Simulation summary

monoclinic ferrous oxide (FeO) (C2/m) was studied in r2SCAN, at 0 K, by one route, where its spontaneous polarisation equals 0 μC/cm².